Simulation summary

oxygen vacancy near the Al2SiO5/GaN(0001) interface, 3.3 Å into the amorphous Al2SiO5 from interface 1, the Ga face, (0001), of GaN against Al2SiO5, at a site bonded to 2 Al + 1 Si by HSE (remark: one site in one model; shallow levels aren't counted; includes a wider rearrangement of the stack; a lower structure may be missing) → stable charge with the Fermi level at the VBM of GaN 2 e, stable charge with the Fermi level at the CBM of GaN 0.00 e
F on N's site with added H near the interface of Si3N4 on the polar faces of GaN, 1.2 Å into the GaN from interface 1, the Ga face, (0001), of GaN against Si3N4 by TASK (remark: one site in one model; shallow levels aren't counted; its depth differs with its charge) → stable charge with the Fermi level at the VBM of GaN 3 e, stable charge with the Fermi level at the CBM of GaN 1 e
V_N near the interfaces of SiO2 on polar-terminated GaN, 3.9 Å into the GaN from interface 1, the Ga face, (0001), of GaN against SiO2 by r²SCAN (remark: one site in one model; shallow levels aren't counted) → stable charge with the Fermi level at the VBM of GaN 1 e, stable charge with the Fermi level at the CBM of GaN 0.00 e
near-interface V_Al in a pseudomorphic Al0.5Ga0.5N/GaN(0001) heterostructure, 4.1 Å into the Al0.5Ga0.5N from interface 1, the Ga face, (0001), of GaN against Al0.5Ga0.5N, at a site bonded to 4 N by r²SCAN (remark: one site in one model; shallow levels aren't counted; the defect moves or rebonds away from this site) → stable charge with the Fermi level at the VBM of GaN 3 e, stable charge with the Fermi level at the CBM of GaN -3 e